{"compound": "O interstitial in amorphous InGaZnO4 (cooling rate 3 K/ps)", "system": "at a site where it rests at charge 0 as a peroxide ion, with O bonded to In at 2.19 Å, In at 2.22 Å, Zn at 2.26 Å, and O bonded to Ga at 2.10 Å, Zn at 2.11 Å", "method": "r²SCAN", "remark": "a learned potential made the glass; not checked against measurements, and a related check on crystals missed; the RPA puts such levels lower in energy; one site in one model", "transition level below conduction band (0/-2) [eV]": 0.83}